DFT (r2SCAN) run on Sn4La8O3 (space group P4mm) (remark: the magnetic order is undecided) finished: net magnetic moment μ = 0.1 μB per atom
G0W0 from r²SCAN run on Po3Te2 (space group R-3m), start: r²SCAN finished: hot-electron lifetime at 2 eV (G0W0) = 4.6 fs, G0W0 electron inelastic mean free path at 2 eV = 5.0 nm, G0W0 quasiparticle lifetime of holes 2 eV below the Fermi level = 6.2 fs, hole λ_inel (2 eV, G₀W₀) = 8.5 nm, G0W0 electron inelastic mean free path at 5 eV = 6.0 nm
hybrid DFT (HSE06) run on SiC3 (space group C2/m) finished: calculated minimum direct band gap = 1.00 eV
r²SCAN+rVV10 run on gamma-FeO(OH) (space group Cmc21) finished: interlayer sliding barrier = 19.52 meV Å⁻², interlayer slip barrier (harder-to-shear interface if there are two) = 19.52 meV Å⁻²
DFT (r2SCAN) run on Sn2GaLiN4 (space group I-42m), (110) slab (remark: may be polar) finished: E_surf = 2.1 J/m2
DFT (r2SCAN) run on Ta2Ti2MgN6 (space group C2/m) finished: net magnetic moment μ = 0.0 μB per atom
DFT (PBEsol) run on MgNi2Ge (space group Fm-3m) finished: formation energy from the elements = -0.3 eV atom⁻¹
DFT (r2SCAN) run on AuCu9Ca2 (space group Pmm2) finished: formation energy from the elements = -0.2 eV atom⁻¹
phonons at Γ and the response to a field (r²SCAN+D4) run on Lu2GeI2 (space group R-3m), temperature: 900, bands: hse06, carriers: electrons, doping: 19 finished: static dielectric constant ε_s (AMSET input) = 17.8, effective POP energy = 21 meV
DFT (r2SCAN) run on Mg3GeN (space group Pm-3m) finished: photon-energy span of the hyperbolic band = 0.00 eV, chroma in the L*a*b* color space = 32, lightness L* = 49, redness (a*) = 31, yellowness (b*) = -9, lowest principal plasma energy = 4.20 eV
r²SCAN+D4 run on WO5Se (space group P2_1/m) finished: formation energy from the elements = -1.6 eV atom⁻¹
DFT (r2SCAN) run on AlGe (space group Pmma) finished: net magnetic moment μ = 0.0 μB per atom
isotropic Eliashberg theory in r²SCAN run on RuTc3ZrSc (space group P6_3mc), spin-orbit: if heavy finished: T_c from the isotropic Eliashberg equations using r2SCAN with any SOC correction applied = 3.1 K
r²SCAN, Reuss's bound at 300 K run on PdMgF6 (space group R-3) finished: r2SCAN Reuss-averaged bulk modulus at 300 K = 29.6 GPa
DFT (r2SCAN) run on RbCs2H3 (space group P-3m1) finished: net magnetic moment μ = 0.0 μB per atom
Boltzmann equation in PET-MAD, on a structure that the potential relaxed and DFT didn't run on ZnTeO4 (space group Cmmm), temperature: 300 finished: wave-like tunneling fraction of κ_L at 300 K from the Boltzmann transport equation with a machine learning potential = 1.77 %, Γ_4ph/Γ_total of heat-carrying modes (300 K, BTE, ML potential) = 14.1 %, phonon MFP at 50% of cumulative κ_L at 300 K from the Boltzmann transport equation with an MLIP = 53.6 nm, MLIP lattice thermal conductivity in the a direction at 300 K from the phonon BTE = 5.27 W/(m K), κ_lat along the b axis at 300 K from the phonon Boltzmann equation with a machine-learned potential = 15.55 W/(m K), lattice thermal conductivity κ_L in the c direction at 300 K from the phonon BTE with a machine learning interatomic potential = 26.09 W/(m K)
hybrid DFT (HSE06) run on GaAl(BO3)2 (space group R-3) finished: formation energy from the elements = -2.5 eV atom⁻¹
DFT (r2SCAN) run on SrMg2(PO4)2 (space group P-3) finished: formation energy from the elements = -2.9 eV atom⁻¹
Meep, on r²SCAN with the gap of HSE06 run on perovskite TiCdO3 (space group Pnma) finished: extinction ratio of the wire grid at 248 nm = 35.0 dB, WGP transmittance at 248 nm = 36 %
DFT (r2SCAN) run on NiRaO3 (space group P6_3/mmc) finished: shear modulus of elasticity = 34 GPa, E = 90 GPa
DFT (r2SCAN) run on Ti7Mg14O12N9 (space group P3m1) finished: formation energy from the elements = -2.5 eV atom⁻¹
r²SCAN+rVV10 run on SnCs2Te3 (space group P2_1/c) finished: incompressibility = 11 GPa
DFT (PBEsol) run on ScHf3Be4Ge4 (space group P-3m1), (0001) surface finished: E_surf = 2.1 J/m2
optB86b-vdW run on Sr3Ir (space group Cmcm) finished: net magnetic moment μ = 0.0 μB per atom